Calculated properties

With a mean-field microkinetic model on RPBE//rev-vdW-DF2 (worse than guessing on published processes), we obtain for thermal ALD of Rh on Rh(100) using Rh(hfac)(CO)2 followed by O2 (doses: 10 Pa for 2 s then 100 Pa for 10 s, with 5 s purges, hfac: hexafluoroacetylacetonate) (remark: this model missed its lab check; depends on steps whose barriers are unknown; the model has no sink for the precursor's carbon, so any that stays limits growth; saturation is unsure, as dense layers rebuild the surface; no growth of Rh, with solid RhO2 favoured; that may be false, as this functional puts deposition too far uphill) a net GPC (Rh, 100 °C) of 0.00 atoms/nm².